First-principles data

DFT-r2SCAN run on CaCu5-type LaNi₅ finished: density = 8.56 g/cm³, energy above competing phases = -33 meV/atom, cohesive energy = 4.77 eV/atom, states at Fermi level = 0.70 per eV per atom; vs experiment: density 8.3 g/cm³ (CaCu5 type, X-ray density from lattice constants)
PET-MAD run on Zr₅CN₄ [R-3m], temperature: 1600 finished: difference between the largest and the smallest expansion along the cell's axes, from 300 K to 1600 K, in dynamics under a universal potential = 0.1 10⁻⁶/K
r2SCAN+rVV10 run on ordered Mg₀.₇₅Zn₀.₂₅Te [P-43m], neutral vacancy on the Te sublattice finished: change of the net moment by a vacancy = 0.00 μB
DFT-r2SCAN run on Hf₅N₂ [C2/c], dilute Cu impurity finished: heat of solution of Cu = 1.81 eV, heat of solution of Cu at saturation = 2.35 eV, change of volume by one atom of Cu = 14.1 Å³, excess of the heat at saturation over that from the element = 0.54 eV
r2SCAN with the RPA's correction run on HfMoO₄ [C2/m], neutral vacancy on the O sublattice finished: energy of a vacancy of O with the RPA's correction = 4.40 eV
DFT-r2SCAN run on PdAs₂O₆ [P-31m], interstitial Ni atom finished: volume that one added Ni atom takes up = 30.4 Å³, change of the cell's net moment with one Ni atom added = 3.14 μB
DFT-r2SCAN run on HeCu48Ge18 [P1], no spin finished: formation energy = 0.1 eV per atom
DFT-HSE06 run on BiAlO₃ [Pcca] finished: formation energy = -2.1 eV per atom